Calculated properties

[r2SCAN+rVV10] α-cristobalite SiO2(101) with 4.9 single silanols per nm², band of the antisymmetric deformation of CH3 bonded to Si (6 modes per cell) at the reacting site before the step O-SiMe3* + SiH2(NEt2)2 → O-SiH2(NEt2)* + SiMe3(NEt2) (earlier: SiMe3(NMe2) binds at O-H and loses NMe2 as HNMe2), 1.6 nm² cell (remark: such values missed their lab check in r2SCAN+rVV10): intensity-weighted centroid of the harmonic frequencies = 1455 cm⁻¹, harmonic frequency ω of the deuterated analog (D for H) = 1049 cm⁻¹
[rev-vdW-DF2] clean Mo(110) surface, band of the C-H stretch of CH bonded to two C and two Mo (4 modes per cell) at the reacting site before the step C5H5* + H* → CpH (earlier: CpH dissociates at a bond to H), supercell cross-section 1.1 nm² (remark: such values missed their lab check in r2SCAN+rVV10): intensity-weighted centroid of the harmonic frequencies = 3042 cm⁻¹